First-principles data

At the B3LYP-D4/C-PCM with no outer waters level, [WOF4(OH)]²⁻(aq) (octahedral, doublet) shows a shortest tungsten–fluorine bond length of 1.991 Å, a longest W–F bond of 2.043 Å, a W–oxo bond length of 1.746 Å and a d(W–OH) of 1.994 Å.